AgCdF3 [Pnma, orthorhombic], ion: F, by: vacancy, directions: 3 by a search for hops corrected in HSE06 (with a learned potential, which alone relaxed some or all structures) → HSE06 migration energy for three-dimensional vacancy-mediated F diffusion 0.35 eV